Calculated properties

Q: What does r2SCAN+rVV10//rev-vdW-DF2 give for the reaction Ir(MeCp)(chd)* → Ir(cyclo[C(CH2)CHCHCHCH])(chd)* + H* on Ir(211) precovered with 7.7 NH per nm² (1.82 nm² cell, chd: 1,3-cyclohexadiene) (remark: the same calculation in rev-vdW-DF2 missed its lab check on clean surfaces' barriers)?
A: The E_TS relative to the gas-phase reactant is -1.44 eV.

Q: What does r2SCAN+rVV10 on rev-vdW-DF2 geometries give for an ordered monolayer of the sulfonic acid C12H26O3S (R-SO3H → RSO3* + H*, R = dodecyl, H* on a surface anion) on clean AlN(10-10) surface (remark: not checked against measurements; a small difference, which magnifies errors)?
A: The reaction energy ΔE_r per molecule inserted into the monolayer (from 2.59 to 3.24 molecules/nm², negative if downhill) is -6.4 eV and the reaction energy ΔE_r per molecule inserted into the monolayer (from 3.24 to 4.32 molecules/nm², negative if downhill) is -3.7 eV.

Task: estimate the ωB97M-V/SMD//B3LYP-D4 result for SiGe cluster SiF3-Ge(SiH3)3, first transition state of aqueous Si-Ge bond oxidation by H2O2 (3 further explicit waters, etchant at 1 mol/L, multistep oxidation; at this point: Si-O forms and H transfer).
Answer: bond order (Wiberg) of the Si–Ge linkage to the departing fragment 0.87, IAO charge on the central Si atom 1.69 e, charge of the departing Ge atom in the intrinsic atomic orbital basis -0.37 e and bond order (Wiberg) of the nascent Si–O bond 0.41

Task: estimate the r2SCAN result for an O atom (bonded to 4 Zn; 2.57 Å from the defect) at an O vacancy holding one H (charge -1; as H on metal; the missing O was bonded to 1 Ga and 2 Zn; nearest metals Zn at 1.4 Å, Ga at 1.8 Å, Zn at 2.0 Å, Zn at 3.4 Å and In at 3.6 Å) in amorphous indium gallium zinc oxide with an atomic ratio of In:Ga:Zn = 1:1:4 (remark: not checked against measurements; a learned potential made the glass; it may ionize in a larger cell; metals trap two of the electrons, and in HSE06 such forms are almost never as stable as charge +1; without the cell's charged background, about 0.2 eV higher per unit of positive charge; with the core hole its sign may differ).
Answer: O 1s binding energy shift without final-state effects, relative to the O average in the defect-free film -0.18 eV and change in the atom's initial-state O 1s binding energy on introducing the defect -0.19 eV

Task: estimate the r2SCAN result for Zr on Sc's site next to Zr on Sc's site in cubic Sc2O3 (space group Ia-3) (charge -2, on the Sc site with 6 O at 2.08 to 2.16 Å) (remark: such values missed their lab check).
Answer: initial-state O 1s core-level binding energy shift relative to the pristine crystal for an atom 3.6 Å from the defect center -0.57 eV, initial-state O 1s core-level binding energy shift relative to the pristine crystal for an atom 3.8 Å from the defect center -0.32 eV, initial-state O 1s core-level binding energy shift relative to the pristine crystal for an atom 4.1 Å from the defect center -0.60 eV and initial-state O 1s core-level binding energy shift relative to the pristine crystal for an atom 5.1 Å from the defect center -0.60 eV

Q: What does r2SCAN give for a Si substitutional on Al neighboring a Te substitutional on As in zinc blende aluminum arsenide (lowest-energy structure taken separately for each charge) (remark: the pair may not be bound; not checked against measurements)?
A: The ΔV_rel (q = +2, E_F = E_V) is 9.1 Å³, the relaxation volume ΔV_rel of the +2 charge state, Fermi energy at the conduction band edge is 2.8 Å³, the strain derivative of the defect formation energy, dE_f/dε, for biaxial tension in the (001) plane, q = +2, E_F at the VBM is -45 meV/%, the rate of change of the formation energy with uniaxial-stress tensile strain along [110], q = +2, Fermi energy at the valence band edge, lowest value over orientations is -25 meV/% and the max. dE_f/dε over orientations (uniaxial stress ∥ [110], tensile ε > 0, q = +2, E_F = E_VBM) is -19 meV/%.

Task: estimate the r2SCAN+rVV10 result for a single Pd adatom at a B step (with a triangular microfacet) of Pd(111) (remark: this method missed its lab check on metal adatoms; the slab's magnetism may be an artefact).
Answer: E_ad at the lower side of the step edge (isolated-atom reference, negative = stable) -4.045 eV

Task: estimate the r2SCAN on HSE06 geometries result for a B substitutional on C neighboring a Cl substitutional on C in 4H-silicon carbide (space group P63mc) (4H polytype, charge +1, spin 1/2, on the hexagonal site of C and the quasi-cubic site of C, about Cs symmetry, nucleus: B with 4 Si at 1.85 to 1.94 Å, part of the defect, 5.39 Å from the atom with the most spin).
Answer: ¹¹B nuclear quadrupole coupling eQV_zz/h -0.45 MHz and atomic spin population (Voronoi partitioning) 0.001 electrons

Q: What does r2SCAN give for a Ga atom (bonded to 4 O; 2.73 Å from the defect) at interstitial H (charge -1; as a hydroxyl; nearest metals Ga at 2.4 Å, Ga at 2.5 Å, Ga at 2.7 Å, Ga at 2.7 Å and Ga at 2.8 Å) in amorphous Ga2O3 (remark: not checked against measurements; a learned potential made the glass; metals trap two of the electrons; without the cell's charged background, about 0.2 eV higher per unit of positive charge; with the core hole its sign may differ)?
A: The Ga 1s binding energy shift without final-state effects, relative to the Ga average in the defect-free film is 0.16 eV and the change in the atom's initial-state Ga 1s binding energy on introducing the defect is 0.27 eV.

Task: estimate the CCSD(T) with measured sublimation enthalpies and rev-vdW-DF2's formation energy of the solid result for the reaction of gaseous Ni(CO)4 with 2 Si2H6(g) to give solid NiSi2, 4 CO(g), 2 H2(g) and 2 SiH4(g).
Answer: reaction enthalpy at 298 K -0.08 eV

Task: estimate the HISS result for Al on Ti's site in rutile TiO2 (space group P42/mnm) (net spin 2 μB at charge +1 and 1 μB at charge 0) (remark: depends on the cell's size).
Answer: total mass-weighted distortion ΔQ (+1/0) 3.10 amu^½ Å and largest single-atom relaxation between charge states +1 and 0 0.25 Å

Q: What does DD-r2SCAN give for a Nb substitutional on Zr neighboring H in an interstitial position in baddeleyite (zirconium dioxide) (lowest-energy structure taken separately for each charge) (remark: not checked against measurements)?
A: The acceptor ionization energy (0/−1) is 4.59 eV, the shift per unit pressure of the (0/-1) defect level measured from the valence band edge, E_T − E_V is 26 meV/GPa and the d(E_C − E_T)/dp, 0/-1 level is -24 meV/GPa.

Task: estimate the RPBE on r2SCAN geometries result for vacancy-mediated migration of Bi in tantalum mononitride (TaN) (space group P-62m) (on the Ta sublattice, in a pair with one Ta vacancy) (remark: not checked against measurements; activation energies built on it missed their lab check).
Answer: energy barrier for migration parallel to [001] 4.62 eV, E_m (3D), upper bound 5.61 eV and E_saddle,max (solute hops) − E_min (solute–vacancy pair) 0.57 eV

Q: What does ωB97M-V//ωB97X-D3(BJ) give for the product adduct in the gas-phase ligand-exchange reaction of Mo(CH2CHCH2)4 with BH3 to give MoH(CH2CHCH2)3 and BH2CH2CHCH2 (S = 0) (remark: not checked against measurements)?
A: The relative enthalpy at 298 K (vs. separated reactants) is -120.8 kJ mol⁻¹.

Q: What does r2SCAN ΔSCF give for a C substitutional on P neighboring a S substitutional on P in zinc blende indium(III) phosphide (space group F-43m) (charge 0, atom: C with 4 In at 2.21 to 2.24 Å, part of the defect) (remark: such values missed their lab check; one k-point can split like atoms by about 0.3 eV)?
A: The C 1s XPS chemical shift vs. C on the P site (q = -1) is 0.31 eV, the initial-state contribution to the C 1s core-level shift relative to substitutional C on the P site in charge state -1 is 0.30 eV and the core-hole screening contribution to the C 1s binding-energy shift with respect to substitutional C_P with charge -1 is 0.01 eV.

Q: What does HSE06 give for Os on Zn's site in wurtzite ZnO (space group P63mc) (charge +1, spin 3/2, about Cs symmetry, nucleus: Zn with 4 O at 1.92 to 2.07 Å, 2.96 Å from the atom with the most spin, mean of 2 alike) (remark: the ground state is unsure; the isotropic part lacks core polarization)?
A: The ⁶⁷Zn HFC tensor eigenvalue of least magnitude is 4.05 MHz, the intermediate-magnitude principal value of the ⁶⁷Zn hyperfine tensor is 4.22 MHz and the ⁶⁷Zn HFC tensor eigenvalue of greatest magnitude is 4.64 MHz.

Q: What does r2SCAN+rVV10 give for Mg/NiAl(110) (single adatom, bare surface)?
A: The adatom–Ni bond length (shortest) at the lowest-barrier diffusion transition state is 2.30 Å, the saddle-point height over the outermost atom of the clean surface, lowest-energy hopping path is 2.05 Å, the Bader charge at the transition state for the most favourable hop is 1.05 e and the magnitude of the Hirshfeld atomic spin population N↑ − N↓ of the adatom at the easiest hop's saddle point is 0.24 μB.

Task: estimate the r2SCAN on HSE06 geometries result for a B substitutional on Mg neighboring a F substitutional on O in magnesia (MgO) (space group Fm-3m) (charge -1, spin 1/2, about Cs symmetry, nucleus: B with 1 O at 1.41 Å and 3 Mg at 2.25 to 2.50 Å, part of the defect and with the most spin).
Answer: ¹¹B nuclear quadrupole coupling eQV_zz/h 4.09 MHz and atomic spin population (Voronoi partitioning) 0.645 electrons

Q: What does r2SCAN+rVV10//rev-vdW-DF2 give for the reaction Rh(acac)* + O* → Rh(CH3C(O)CHC(CH2)O)* + OH* on Rh(100) (acac: acetylacetonate) (remark: the same calculation in rev-vdW-DF2 missed its lab check)?
A: The barrier height from the separately adsorbed reactants is 1.18 eV.

Task: estimate the HSE06 on r2SCAN geometries result for an O atom (bonded to 1 In and 2 Zn; to 1 In and 3 Zn without the defect; 2.73 Å from the defect) at an O vacancy (charge +2; the missing O was bonded to 1 Ga and 3 Zn; nearest metals Zn at 2.2 Å, Ga at 2.3 Å, Zn at 2.5 Å, Zn at 2.6 Å and Ga at 3.1 Å) in amorphous indium gallium zinc oxide with an atomic ratio of In:Ga:Zn = 1:3:6 (remark: such values missed their lab check; a learned potential made the glass; includes a lasting rearrangement of the glass).
Answer: ¹⁷O quadrupolar coupling constant C_Q 4.56 MHz

Q: What does TASK give for interstitial H near the interface of Al2O3 on cation-terminated In0.5Ga0.5As(001) (0.4 Å into the amorphous Al2O3 from interface 1, the upper cation-terminated (001) face of In0.5Ga0.5As against Al2O3, bonded to 1 O at charge +1, bonded to 1 In at charge -1) (remark: one site in one model; includes a wider rearrangement of the stack; the H stays a proton, with its electrons on the stack's own atoms; not converged with the cell's size; a charge may be bound only by the small cell; the same calculation in HSE06 missed its lab check)?
A: The effective U for charge state 0 is -1.15 eV.

Task: estimate the LAK ΔSCF on r2SCAN geometries result for an O atom (of a hydroxyl; neighbours In at 2.21 Å (which has 6 O), In at 2.22 Å (5 O), In at 2.55 Å (4 O); H at 0.969 Å; 0.97 Å from the defect) at interstitial H (charge -1; as a hydroxyl; nearest metals In at 2.6 Å, Ga at 2.6 Å, In at 2.6 Å, In at 2.6 Å and Ga at 2.9 Å) in amorphous In-Ga-Zn oxide (In:Ga:Zn = 3:2:1) (remark: a learned potential made the glass; it may ionize in a larger cell; metals trap two of the electrons, and in HSE06 such forms are almost never as stable as charge +1; without the cell's charged background, about 0.2 eV higher per unit of positive charge).
Answer: O 1s core-level binding energy shift relative to the O average in the defect-free film 1.01 eV

Task: estimate the r2SCAN on HSE06 geometries result for a substitutional In dopant neighboring Co in an interstitial position in silicon-I (charge 0, spin 1, about C3v symmetry, nucleus: Si with 3 Si at 2.33 to 2.34 Å, 1 In at 2.59 Å and 1 Co at 2.80 Å, 2.8 Å from the atom with the most spin, mean of 3 alike).
Answer: atomic spin population (Voronoi partitioning) 0.021 electrons

Task: estimate the r2SCAN+rVV10 result for the ligand transfer F* + Zn(CH3)2 → CH3* + ZnF(CH3), which hands CH3 to a top In atom (originally bonded to 3 O and 3 F) on fluorinated bixbyite In2O3(111), F areal density 3.4 × 10¹⁴ cm⁻² (A = 1.78 nm² per surface cell) (remark: not checked against measurements; the reagent may bind far more strongly at the surface's O).
Answer: initial-state adsorption energy E_ads (negative values indicate binding) -0.95 eV